First-principles data

K₃Sc₂AlSb₃H₃ in No. 146 was studied in DFT-r2SCAN (remark: doubtful), where its hole effective mass (harmonic mean over directions) equals 4.499 m0.
SrV₂PdS₈ in No. 147 was studied in DFT-PBEsol (remark: doubtful), where its hole effective mass (harmonic mean over directions) equals 0.875 m0.
Within DFT-r2SCAN, Rb₂PdOSe in No. 44 (+1.8% shear strain between [010] and [001]) (remark: without LO-TO splitting) is found to have a maximum zone-center phonon frequency (no LO-TO splitting) of 417 1/cm.
Within DFT-r2SCAN, CoPtGe₂Si₂ in No. 166 is found to have a ΔH_f of -0.27 eV/atom.